DFT results

Ti₂PtPdSi₄ (No. 6), 5 GPa | r²SCAN | maximum first-shell bond length around palladium: 2.722 angstrom | volume change: -3.126 %
Pt3PdSi4 (Pmc21) | GGA-PBEsol | maximum first-shell bond length around palladium: 2.899 angstrom
ordered PdNiGe₀.₅Si₁.₅ (No. 6), (001) in-plane biaxial strain of +1.5% | GGA-PBEsol | maximum first-shell bond length around palladium: 2.892 angstrom | strain perpendicular to the (001) plane: -1.792 %
Pt₅PdGe₂Si (No. 38), (001) in-plane biaxial strain of +2.4% | GGA-PBEsol | maximum first-shell bond length around palladium: 2.884 angstrom | strain perpendicular to the (001) plane: -3.101 %
β-BiPd, (001) in-plane biaxial strain of +1% | GGA-PBE | maximum first-shell bond length around palladium: 3.296 angstrom | strain perpendicular to the (001) plane: -1.152 %
PdS2 (Pbca), +1.6% biaxial strain in the (010) plane | PBE+D3(BJ) | maximum first-shell bond length around palladium: 2.362 angstrom | strain perpendicular to the (010) plane: -0.437 %
Pd4GeSi (C2/m), -1.2% biaxial strain in the (001) plane | GGA-PBEsol | maximum first-shell bond length around palladium: 3.105 angstrom | strain perpendicular to the (001) plane: 1.447 %
MnPd (No. 12), 3 GPa | GGA-PBEsol | maximum first-shell bond length around palladium: 2.876 angstrom | volume change: -1.909 %
PtPdNi₂ (No. 12), uniaxially strained by -1% along [100] | GGA-PBEsol | maximum first-shell bond length around palladium: 2.674 angstrom | mean ε_trans: 0.290 %
Pt₃Pd₅ (No. 35), (001) in-plane biaxial strain of +1% | GGA-PBEsol | maximum first-shell bond length around palladium: 2.775 angstrom | strain perpendicular to the (001) plane: -1.041 %
PtPdSi₂ (No. 31) | GGA-PBEsol | maximum first-shell bond length around palladium: 2.893 angstrom
PdNiSi2 (P21/m), +4.5% biaxial strain in the (001) plane | GGA-PBE | maximum first-shell bond length around palladium: 2.934 angstrom | strain perpendicular to the (001) plane: -4.983 %
PdNi₃Ge₂Si₂ (No. 6), 5 GPa | GGA-PBEsol | maximum first-shell bond length around palladium: 2.878 angstrom | volume change: -2.789 %
orthorhombic palladium monosilicide, (001) in-plane biaxial strain of -1.5% | GGA-PBE | maximum first-shell bond length around palladium: 2.933 angstrom | strain perpendicular to the (001) plane: 1.548 %
PdCrO₂ (No. 12), (001) in-plane biaxial strain of +1.5% | GGA-PBE | maximum first-shell bond length around palladium: 2.025 angstrom | strain perpendicular to the (001) plane: -0.832 %
PdNiGe2 (Pmn21), +3.6% biaxial strain in the (001) plane | GGA-PBE | maximum first-shell bond length around palladium: 3.062 angstrom | strain perpendicular to the (001) plane: -4.212 %
CoPtPdNi (No. 65), uniaxially strained by +1% along [001] | GGA-PBE | maximum first-shell bond length around palladium: 2.804 angstrom | mean ε_trans: -0.300 %
PdPtSn₈ (No. 21), uniaxially strained by +1.5% along [100] | r²SCAN | maximum first-shell bond length around palladium: 2.822 angstrom | mean ε_trans: -0.488 %
PdAuSn₈ (No. 21), (100) in-plane biaxial strain of -1.5% | r²SCAN | maximum first-shell bond length around palladium: 2.811 angstrom | strain perpendicular to the (100) plane: 1.775 %
PdAuSn₆Bi₂ (No. 3), (100) in-plane biaxial strain of -1.2% | GGA-PBEsol | maximum first-shell bond length around palladium: 2.870 angstrom | strain perpendicular to the (100) plane: 1.392 %
PdSeS (No. 14), (001) in-plane biaxial strain of +0.5% | rev-vdW-DF2 | maximum first-shell bond length around palladium: 2.464 angstrom | strain perpendicular to the (001) plane: -0.226 %
Co5PdNi (Cm), +2% biaxial strain in the (001) plane | GGA-PBE | maximum first-shell bond length around palladium: 2.623 angstrom | strain perpendicular to the (001) plane: -2.220 %
Pd₃IrPt₂Ge₃ (No. 6), (010) in-plane biaxial strain of -1.5% | r²SCAN | maximum first-shell bond length around palladium: 3.156 angstrom | strain perpendicular to the (010) plane: 2.163 %
MnFeCo₃Pd₃ (No. 47) | DFT-LDA | maximum first-shell bond length around palladium: 2.638 angstrom
TaTiPd2Si4 (Pm), at 10 GPa | GGA-PBE | maximum first-shell bond length around palladium: 2.606 angstrom | volume change: -6.703 %
IrPd₃Si₄ (No. 6), uniaxially strained by +1.5% along [001] | GGA-PBE | maximum first-shell bond length around palladium: 2.978 angstrom | mean ε_trans: -0.575 %
PdNi3Ag2Sn2 (Pm), +1.5% biaxial strain in the (010) plane | GGA-PBE | maximum first-shell bond length around palladium: 3.211 angstrom | strain perpendicular to the (010) plane: -1.534 %
PdSn4 (Ccce), -1.5% biaxial strain in the (100) plane | GGA-PBE | maximum first-shell bond length around palladium: 2.842 angstrom | strain perpendicular to the (100) plane: 1.214 %
PtPd2NiSi4 (Pm), -1% biaxial strain in the (001) plane | DFT-LDA | maximum first-shell bond length around palladium: 2.832 angstrom | strain perpendicular to the (001) plane: 1.140 %